Within PBE, hexagonal tantalum monophosphide in P-62m, hexagonal is found to have a mean density of states in a window of roughly ±0.2 eV centred on E_F of 0.341 states/eV per atom.
tetragonal YGaN2 in P4/mmm, tetragonal was studied in MACE-MPA-0 (machine-learned potential), where its bulk modulus B_0 equals 158 GPa.
rhombohedral GaAlN2 in R3m, rhombohedral (under uniaxial strain of +1.5% in the [11-20] direction) was studied in SevenNet-0+D3(BJ) (machine-learned potential), where its cell volume per atom equals 11 Å^3/atom.
MnGeO3 in R-3 (on the lattice of MnSnO3) was studied in PBEsol, where its computed band gap E_g equals 0.4 eV.
Within SevenNet-l3i5 (machine-learned potential), orthorhombic MgZnO2 in Pmm2, orthorhombic (Pmm2-ordered) is found to have a ΔE relative to the Pm configuration of 2.439 meV per atom.
rhombohedral MnFe2Co in R-3m, rhombohedral ([11-20] axis strained by +2%, remaining dimensions unchanged) was studied in MEAM (force field), where its energy relative to the unstrained structure equals 3.604 meV per atom and its σ (uniaxial, tension positive) equals 4.763 GPa.
Within PBEsol, orthorhombic CrWN2 in Imm2, orthorhombic is found to have a computed band gap E_g of 0.0 eV.
monoclinic HfSi2N4 in Pm, monoclinic (under uniaxial strain of -3% in the [010] direction) was studied in PET-OMat-S (machine-learned potential), where its cell volume per atom equals 12 Å^3/atom.
Within PBE+D3(BJ), trigonal InSbCl3I3 in P3, trigonal is found to have a ΔE_f of -0.9 eV per atom.
rhombohedral FeF3 in R-3c (+3% biaxial strain in the (0001) plane) was studied in HSE03, where its computed band gap E_g equals 5.1 eV.
Within PBEsol, wurtzite HgS in P63mc (started as wurtzite) is found to have an elastic modulus C44 of 13.19 GPa, an E − E(P63mc, form 1) of 0.83 meV per atom, a polycrystalline Poisson's ratio ν (Hill average) of 0.379, an isotropic aggregate V_P of 3.264 km s⁻¹, a transverse wave speed c_T in a polycrystalline solid of 1.440 km s⁻¹ and a Debye temperature (elastic) of 164.3 K. As measured, HgS (cinnabar, P3121) has a longitudinal speed of sound of 2.4 km/s and a transverse speed of sound of 1.27 km/s. As measured, HgS (phase not stated) has a Debye temperature of 152 K (calorimetric, extrapolated to 0 K).
Ag3Cu3Sn2 in Amm2 (-1% biaxial strain in the (010) plane) was studied in PBE, where its cell volume per atom equals 17 Å^3/atom.
Within BLYP, tetragonal hafnium titanate in P-4m2, tetragonal (lattice parameters set to HfSnO4 values) (remark: doubtful) is found to have a m_e* of 1.13 m_e.
Within LDA, hexagonal TaMoTe4 in P-6m2, hexagonal is found to have a mean density of states in a window of roughly ±0.2 eV centred on E_F of 0.544 states/eV per atom.
trigonal AlBNP in P3m1, trigonal (biaxially strained by -3% in the (0001) plane, cell otherwise fixed) was studied in PBEsol, where its ⟨d_NN⟩ equals 1.737 Å, its minimum first-shell distance around B equals 1.580 Å and its longest B bond length in the first coordination shell equals 1.580 Å.
Within GW (G0W0 from PBE), orthorhombic Ti2SnO6 in C222, orthorhombic is found to have a computed E_g^dir of 5.546 eV.